{"compound": "reaction Ru(Cp)* → Ru(cyclo[CCHCHCHCH])* + H* on Ru(0001) precovered with 3.9 CN per nm²", "system": "1.02 nm² cell", "method": "rev-vdW-DF2", "remark": "this method missed its lab check on clean surfaces' barriers", "energy barrier for the surface reaction from the adsorbed initial state [eV]": 0.96, "E_a of the reverse step, with the products adsorbed apart as the reference [eV]": 0.79}
{"compound": "the reaction AlF2I* → AlFI* + F* on Al/Ir-terminated IrAl(110)", "method": "r2SCAN+rVV10//rev-vdW-DF2", "remark": "the same calculation in rev-vdW-DF2 missed its lab check; a pose with a barely broken bond is lower", "energy barrier for the surface reaction from the adsorbed initial state [eV]": 1.26}
{"compound": "the reaction Ta(NH3)I* → Ta(NH2)I* + H* on N-terminated ε-TaN(10-11)", "method": "r2SCAN+rVV10//rev-vdW-DF2", "remark": "the same calculation in rev-vdW-DF2 missed its lab check; the barrier may be too low, as DFT didn't follow the whole path", "energy barrier for the surface reaction from the adsorbed initial state [eV]": 0.62}
{"compound": "breakdown of Rh(CH2CHCH2)(CO)2 already adsorbed on rhodium (111) into Rh(CH2CHCH2)(CO)* and CO*", "method": "optB88-vdW//rev-vdW-DF2", "remark": "the same calculation in rev-vdW-DF2 missed its lab check", "energy barrier for the surface reaction from the adsorbed initial state [eV]": 0.26, "transition-state energy referenced to the vapor-phase reactant [eV]": -2.99}
{"compound": "Al(CH3)I2* → AlI2* + CH3* step on the Al-terminated (110) facet of γ-TiAl", "method": "optB88-vdW//rev-vdW-DF2", "remark": "the same calculation in rev-vdW-DF2 missed its lab check", "energy barrier for the surface reaction from the adsorbed initial state [eV]": 0.30, "transition-state energy referenced to the vapor-phase reactant [eV]": -1.60}
{"compound": "reaction Si3H8* → SiH3SiH2SiH2* + H* on Ru/Si-terminated CsCl-type RuSi(110)", "method": "RPBE//rev-vdW-DF2", "remark": "an adsorbate has partly split; the surface itself rearranges; it probably has a faster way to split", "energy barrier for the surface reaction from the adsorbed initial state [eV]": 0.78}
{"compound": "I loss from SiI3OCH(CH2N(CH3)2)(CH3)* to give SiI2OCH(CH2N(CH3)2)(CH3)* + I* on the Ni/Si-terminated (111) facet of NiSi", "method": "RPBE//rev-vdW-DF2", "remark": "it probably has a faster way to split", "energy barrier for the surface reaction from the adsorbed initial state [eV]": 0.41, "transition-state energy referenced to the vapor-phase reactant [eV]": 0.49}
{"compound": "surface reaction AlF2I_ads → AlFI_ads + F_ads on NiAl(110), Al/Ni termination", "method": "RPBE//rev-vdW-DF2", "remark": "a bond is so stretched that an adsorbate may be little more than its pieces", "energy barrier for the surface reaction from the adsorbed initial state [eV]": 0.57}
{"compound": "surface reaction Mo(NH3)Cl4(ads) → Mo(NH3)Cl3(ads) + Cl(ads) on the Mo/N-terminated (001) plane of β-Mo2N", "method": "rev-vdW-DF2", "remark": "this method missed its lab check", "energy barrier for the surface reaction from the adsorbed initial state [eV]": 0.43}
{"compound": "reaction Ir(CH2CHCHCH2)(Cp)* → Ir(cyclo[CCHCHCHCH])(CH2CHCHCH2)* + H* on Ir(211)", "method": "RPBE//rev-vdW-DF2", "remark": "the barrier may be far too high, as the path may not begin at the reactant's lowest pose; DFT didn't follow the whole path", "energy barrier for the surface reaction from the adsorbed initial state [eV]": 0.65, "transition-state energy referenced to the vapor-phase reactant [eV]": -1.19}
{"compound": "the reaction Si2Cl6* → 2 SiCl3* on Si-terminated C49-TiSi2(021) (axes a < c < b)", "method": "RPBE//rev-vdW-DF2", "remark": "only an estimate, as no saddle converged; further bonds break past the saddle; the reactant is unbound in this method, so this means little", "energy barrier for the surface reaction from the adsorbed initial state [eV]": 1.35}
{"compound": "loss of one H atom from adsorbed AlHBr to the surface, forming AlBr* and H*, on Al-terminated Al3Ta(110)", "method": "optB88-vdW//rev-vdW-DF2", "remark": "the same calculation in rev-vdW-DF2 missed its lab check; the top lies below the separated reactants or products", "energy barrier for the surface reaction from the adsorbed initial state [eV]": 0.51}